DFT results

| Compound | Symmetry | System | Theory | Remark | Electron affinity (EA) [eV] | expt. |
|---|---|---|---|---|---|---|
| Cs(NH3)OH | P21/c | (001) surface, ending in H (out of CsH2) over H, N, half a plane of H, N, H, Cs, half a plane of H, H, CsH (out of CsH2) and H, from the bulk band edges | HSE06 hybrid DFT | - | -0.70 | - |
| Sc₂VO₈As | I4̄m2, tetragonal | (101)-oriented surface, Sc termination above 2 O, O and VO, from the bulk band edges | HSE06 hybrid DFT | - | 2.76 | - |
| Ni₃SnP₄O₁₆ | Pm, monoclinic | (001)-oriented surface, O termination above P, O, 2 O and Ni, from the bulk band edges | HSE06 hybrid DFT | The electron affinity lies outside the usual range, so it may be wrong | 9.24 | - |
| columbite titanium dioxide | - | (010)-oriented surface, 2 O termination above Ti, from the bulk band edges | HSE06 hybrid DFT | - | 3.96 | TiO2 (rutile, P42/mnm): electron affinity 3.9 eV (approximate) |
| Ga₃CuAs₂Te₂ | P4̄m2, tetragonal | (114)-oriented surface, Ga3CuAs2Te2 termination above Ga3CuAs2Te2, from the bulk band edges | HSE06 hybrid DFT | - | 4.06 | - |
| InCuTeS | Cc, monoclinic | (111̄)-oriented surface, Te termination above In, from the bulk band edges | r2SCAN+rVV10 | - | 4.53 | - |
| C₁₀H₈O₆Zn | C2/c, monoclinic | (111)-oriented surface, H (out of HC₂) termination above H (out of H₂C₂), HC (out of ZnHCO₃), H, H, HO, C, ZnO₃ (out of ZnHCO₃), HC₂ (out of H₂C₂), 2 C (out of HC₂) and HO₂, from the bulk band edges | HSE06 hybrid DFT | - | 2.43 | - |
| monoclinic Cu₂SiS₃ | - | (201)-oriented surface, S termination above Si (out of SiS), S (out of CuS) and Cu, from the bulk band edges | r2SCAN meta-GGA | - | 4.20 | - |
| manganese titanium oxide Mn₂TiO₆ | P3̄1m, trigonal | (0001)-oriented surface, a half layer of Ti termination above 3 O, from the bulk band edges | HSE06 hybrid DFT | - | 6.60 | - |
| barium bismuth sulfide BaBi₂S₄ | Cmcm, orthorhombic | (100)-oriented surface, BaBi₂S₄ termination above BaBi₂S₄, from the bulk band edges | HSE06 hybrid DFT | - | 3.81 | - |
| yttrium scandium nitride YSc₅N₆ | C2/m, monoclinic | (111)-oriented surface, YScN₂ termination above Sc₂N₂, from the bulk band edges | HSE06 hybrid DFT | - | 2.55 | - |
| 8H-zinc sulfide | - | (101̄0)-oriented surface, Zn₃S₃ termination above Zn₃S₃, from the bulk band edges | r2SCAN meta-GGA | - | 3.83 | ZnS (zincblende, F-43m): electron affinity 3.9 eV |
| hexagonal K2SiF6 | P63mc | (11-20) surface, ending in 2 F over K2SiF2, from the bulk band edges | r2SCAN meta-GGA | - | 0.40 | - |
| titanium vanadium oxide TiVO₄ | C2/m, monoclinic | (110)-oriented surface, O termination above O and V, from the bulk band edges | HSE06 hybrid DFT | - | 4.32 | - |
| rubidium lithium niobium sulfide Rb₂LiNbS₄ | P1̄, triclinic | (001)-oriented surface, Rb termination above S, from the bulk band edges | HSE06 hybrid DFT | - | 1.74 | - |
| lead palladium bromide Pb₂PdBr₆ | P2₁/c, monoclinic | (100)-oriented surface, Br termination above Pb, from the bulk band edges | HSE06 hybrid DFT | - | 4.89 | - |
| SnSr₂GeTe₄ | P2/m, monoclinic | (101̄)-oriented surface, SrGeTe₂ termination above Te, from the bulk band edges | HSE06 hybrid DFT | - | 2.89 | - |
| aluminum chromium oxide Al₄Cr₂O₉ | P3̄c1, trigonal | (101̄0)-oriented surface, O termination above Al₂O₂, from the bulk band edges | HSE06 hybrid DFT | - | 2.81 | - |
| barium niobium vanadium oxide BaNbVO₆ | P3, trigonal | (101̄0)-oriented surface, a half layer of BaO₂ termination above V, from the bulk band edges | HSE06 hybrid DFT | - | 3.09 | - |
| hafnium titanium oxide HfTi₃O₈ | P1̄, triclinic | (011̄)-oriented surface, TiO termination above a half layer of O and 2 O, from the bulk band edges | r2SCAN meta-GGA | - | 4.83 | - |
| magnesium rhodium tin oxide MgRh₂SnO₆ | R3, rhombohedral | (0001)-oriented surface, Sn termination above 3 O, from the bulk band edges | r2SCAN meta-GGA | - | 3.53 | - |
| calcite-type gallium borate | R3̄c, rhombohedral | (011̄2)-oriented surface, a half layer of BO termination above O, from the bulk band edges | r2SCAN meta-GGA | - | 3.93 | - |
| barium strontium arsenide BaSrAs₂ | P6̄2m, hexagonal | (101̄1)-oriented surface, a half layer of Sr termination above BaAs, from the bulk band edges | HSE06 hybrid DFT | - | 2.18 | - |
| Ga₂MgSiN₄ | I4̄2m, tetragonal | (110)-oriented surface, N termination above 2 Ga, from the bulk band edges | HSE06 hybrid DFT | - | 2.83 | - |
| SnHg₂SiP₄ | I4̄, tetragonal | (101)-oriented surface, a half layer of P termination above Hg, from the bulk band edges | HSE06 hybrid DFT | - | 4.74 | - |
| Tb₃WO₉B | P6₃, hexagonal | (101̄0)-oriented surface, O termination above O and O, from the bulk band edges | r2SCAN meta-GGA | 4f levels left out | 3.61 | - |
| SnGeSe₂ | Pmc2₁, orthorhombic | (010)-oriented surface, Sn termination above 2 Se, from the bulk band edges | HSE06 hybrid DFT | - | 3.50 | - |
| rubidium tungsten chloride RbW₃Cl₉ | P3̄, trigonal | (0001)-oriented surface, Rb termination above 6 Cl, from the bulk band edges | r2SCAN+U | - | 4.29 | - |
| C₂₀H₄₄Li₂N₄ | P1̄, triclinic | (101̄)-oriented surface, H (out of C₂H₃) termination above H, H, CH, H, H, C₂H₂ (out of C₂H₃) and H, from the bulk band edges | HSE06 hybrid DFT | - | -0.16 | - |
| luzonite-type Ga₃InAs₄ | - | (110)-oriented surface, Ga₂As₂ termination above InGaAs₂, from the bulk band edges | HSE06 hybrid DFT | - | 4.32 | - |
| LaAg(SeO4)2 | P-1 | (001) surface, ending in O over O and O, from the bulk band edges | HSE06 hybrid DFT | - | 3.99 | - |
| rubidium chlorochromate | P2₁/c, monoclinic | (001)-oriented surface, O termination above O, from the bulk band edges | r2SCAN meta-GGA | - | 4.58 | - |